Calculated properties

Ag2K4AsP (Amm2) by PW91 (remark: doubtful: it includes the strain energy of another functional's geometry) -> energy of mixing from K2AgAs and K2AgP in the Cmcm structure 2.028 meV/atom